We ran RPBE on boron interstitial impurity at the Σ3 (111)[1-10] symmetric tilt grain boundary of CsCl-type RhAl (solute concentration at the boundary of 1 atom/0.61 nm²) (remark: not checked against measurements) and found that its ΔE_seg for the preferred segregation site, vs an interstitial site in bulk RhAl (<0 = bound) is -3.02 eV.